First-principles data

With DFT-PBE, we obtain for Cu4Mn2SnPtS8 [Amm2] (remark: doubtful: it includes the strain energy of another functional's geometry) an E_mix (ref. Cu₂MnSnS₄ and Cu₂MnPtS₄, both I4̄2m) of 5.975 meV per atom.